DFT results

crystal & space group & system & theory & remark & result \\
\hline
monoclinic Ir$_2$Y$_2$Si & C2/c & F interstitial & r2SCAN & - & binding energy (BE) of one additional F atom 4.11 eV; effective volume of one added fluorine atom 9.5 Å³; change in the cell's net magnetic moment due to a single fluorine interstitial 0.00 μ_B \\
monoclinic Pd$_6$B & C2/c & F interstitial & r2SCAN & - & binding energy (BE) of one additional F atom -0.31 eV; effective volume of one added fluorine atom 14.4 Å³; change in the cell's net magnetic moment due to a single fluorine interstitial 0.00 μ_B \\
hexagonal TaScN$_2$ & P6$_3$/mmc & F interstitial & r2SCAN & - & binding energy (BE) of one additional F atom -1.04 eV; effective volume of one added fluorine atom 11.3 Å³; change in the cell's net magnetic moment due to a single fluorine interstitial 0.00 μ_B \\
orthorhombic RhNi$_3$La$_4$ & Pmm2 & F interstitial & r2SCAN & - & binding energy (BE) of one additional F atom 4.89 eV; effective volume of one added fluorine atom 17.5 Å³; change in the cell's net magnetic moment due to a single fluorine interstitial 0.00 μ_B \\
orthorhombic AlFe$_{14}$Ge & Cmmm & F interstitial & r2SCAN & - & binding energy (BE) of one additional F atom 0.22 eV; effective volume of one added fluorine atom 14.5 Å³; change in the cell's net magnetic moment due to a single fluorine interstitial 1.68 μ_B \\
Ni5Si3 & P63/mcm & interstitial F & r2SCAN & - & binding energy (BE) of one additional F atom 1.09 eV; effective volume of one added fluorine atom 10.0 Å³; change in the cell's net magnetic moment due to a single fluorine interstitial 0.00 μ_B \\
inverse spinel Ga$_2$MgO$_4$ & Imma & F interstitial & r2SCAN & with one O atom pushed out of its site, with the framework broken & binding energy (BE) of one additional F atom -1.45 eV \\
Zr3TiN4 & R-3m & interstitial F & r2SCAN & - & binding energy (BE) of one additional F atom 0.09 eV; effective volume of one added fluorine atom 11.4 Å³; change in the cell's net magnetic moment due to a single fluorine interstitial 0.00 μ_B \\